First-principles data

[TiO(H₂PO₄)₂(H₂O)₃](aq) (distorted octahedral, singlet, ligand bound by 2 phosphoryl O, protonated at phosphoryl O ×4; ligand, in any protonation state: phosphate) was studied in B3LYP-D4/C-PCM with no outer waters, where its shortest bond length from Ti to the ligand's phosphoryl O equals 1.958 Å, its longest bond length from Ti to the ligand's phosphoryl O equals 1.980 Å, its bond length R(Ti–O_oxo) equals 1.636 angstrom, its shortest bond distance between titanium and an aqua ligand equals 2.101 angstrom and its length of the longest titanium–water bond equals 2.408 angstrom.